First-principles data

| formula | symmetry | method | remark | energy of mixing from SrPb2O2Cl2 and SrPb2O2Br2 in the C2/m structure [meV/atom] |
|---|---|---|---|---|
| Sr2Pb4O4Br3Cl | P1 | B1WC | doubtful: it includes the strain energy of another functional's geometry | 0.708 |